Calculated properties

| Formula | Symmetry | System | Method | Remark | Theoretical band gap [eV] |
|---|---|---|---|---|---|
| RaAgSF | P4/nmm | - | revTPSS | - | 1.24 |
| ordered CoGa₀.₈Al₀.₂(101) slab | P4/mmm | 5.6 Å film | HSE | - | 0.00 |
| ZrMoSe₄ | Cm | free-standing 2D crystal, 1 layer | LDA | - | 0.27 |
| Pd6AgAlGa | Fmm2 | - | LDA (VWN) | - | 0.00 |
| scandium tantalate | Cmmm | - | GW (G0W0 from HSE06) | - | 4.57 |
| FrLuSe₂ | - | (11-20)-oriented film, about 8 Å thick (on the ordered crystal's own axes), with Rb for the outermost Fr | HSEsol | - | 2.76 |
| Zr₂MnRh | P4/mmm | - | HSE | - | 0.00 |
| Cr3Fe2Ir4 | Immm | - | LDA | not the ground state; doubtful | 0.00 |